Computed values

| Formula | Case | Theory | Remark | Thermochemical threshold energy at 0 K [eV] |
|---|---|---|---|---|
| AsHBr⁻ + H dissociation channel of electron attachment to an isolated AsH₂Br molecule | - | CCSD(T)//ωB97X-D3(BJ) | not checked against measurements | 1.30 |
| reaction TaCl(NH₂)(g) + e⁻ → Ta(NH₂)⁺(g) + Cl(g) + 2e⁻ | - | r²SCAN-D4//ωB97X-D3(BJ) | not checked against measurements; a ground state's spin is unsure | 11.89 |
| the gas-phase dissociative ionization e⁻ + MoCp2Me → MoCpMe + Cp⁺ + 2 e⁻ | - | PBE0-D3(BJ)//ωB97X-D3(BJ) | not checked against measurements | 12.30 |
| gas-phase dissociative ionization e⁻ + SnMe3I → SnMe2I + CH3⁺ + 2 e⁻ | - | ωB97M-V//ωB97X-D3(BJ) | not checked against measurements | 12.64 |
| gas-phase dissociative electron attachment e⁻ + TiCpF → TiF + Cp⁻ | - | CCSD(T)//ωB97X-D3(BJ) | not checked against measurements | 2.89 |
| gas-phase electron-impact dissociative ionization SbCl₃(NH₃) + e⁻ → NH₃⁺ + SbCl₃ + 2e⁻ | - | B2GP-PLYP-D3(BJ)//ωB97X-D3(BJ) | not checked against measurements | 10.46 |
| electron-induced heterolytic cleavage YOCl → YO⁺ + Cl⁻ in the gas phase | - | CCSD(T)//ωB97X-D3(BJ) | not checked against measurements | 7.22 |
| reaction SnBr₃(g) + e⁻ → SnBr₂⁺(g) + Br(g) + 2e⁻ | - | CCSD(T)//ωB97X-D3(BJ) | not checked against measurements | 10.89 |
| electron-induced heterolytic cleavage VBr₃ → VBr₂⁺ + Br⁻ in the gas phase | - | CCSD(T)//ωB97X-D3(BJ) | not checked against measurements; some of this molecule's thresholds have a large triples correction | 8.44 |
| the gas-phase dissociative ionization e⁻ + Ru(CO)4(PMe3) → Ru(CO)4 + PMe3⁺ + 2 e⁻ | - | B2GP-PLYP-D3(BJ)//ωB97X-D3(BJ) | not checked against measurements | 9.88 |
| the gas-phase dissociative electron attachment e⁻ + ZnMe2(OMe2) → ZnMe(OMe2)⁻ (as loosely held pieces) + CH3 | - | ωB97M-V//ωB97X-D3(BJ) | not checked against measurements | 2.44 |
| appearance of H⁺ from gaseous BH₃(AsH₃) under electron impact (co-products: BH₂(AsH₃) + 2 e⁻) | - | r²SCAN-D4//ωB97X-D3(BJ) | not checked against measurements | 17.43 |
| gas-phase dissociative ionization e⁻ + SnH2Ph → SnHPh + H⁺ + 2 e⁻ | - | ωB97M-V//ωB97X-D3(BJ) | not checked against measurements | 15.37 |
| gas-phase dissociative electron attachment e⁻ + RuCp(dmpd) → RuCp⁻ + dmpd | dmpd: 2,4-dimethylpentadienyl | PBE0-D3(BJ)//ωB97X-D3(BJ) | not checked against measurements; the double hybrid and the other functionals disagree; a ground state's spin is unsure | 4.50 |
| the gas-phase dissociative ionization e⁻ + GeOBr → GeBr⁺ + O + 2 e⁻ | - | ωB97M-V//ωB97X-D3(BJ) | not checked against measurements | 11.23 |
| the gas-phase ion-pair formation e⁻ + Hacac → acac⁺ (rearranged) + H⁻ + e⁻ | parent molecule: acetylacetone (enol), acac: the neutral radical of the acetylacetonato ligand | r²SCAN-D4//ωB97X-D3(BJ) | not checked against measurements | 11.71 |